Computed values

PBE+D3(BJ) predicts that AsIn$_2$P$_2$Sc [P-6m2] (pressurized to 3 GPa) has a density of states within about 0.2 eV of the Fermi level of 0.180 states/eV per atom.

GGA-PBE gives ordered Cd$_{0.5}$Zn$_{0.5}$Te [P-4m2] a lattice constant a of 4.498 Å, a lattice constant c of 6.420 Å, a density of 5.536 g/cm³ and a mean distance to the nearest neighbour of 2.729 Å.

GGA-PBEsol gives C$_8$Ta$_5$Zr$_3$ [R-3m] (+1.6% [0001] uniaxial strain, lateral dimensions fixed) a density of states within about 0.4 eV of the Fermi level of 0.287 states/eV per atom, an energy relative to the unstrained cell of 4.763 meV/atom and a uniaxial stress, positive in tension of 8.382 GPa.

DFT-LDA predicts that CsMgF3 [Pm-3m] has a Poisson's ratio (Hill average) of 0.262, a longitudinal speed of sound in a polycrystal of 5.526 km/s, a transverse speed of sound in a polycrystal of 3.139 km/s and an elastic Debye temperature of 433.6 K.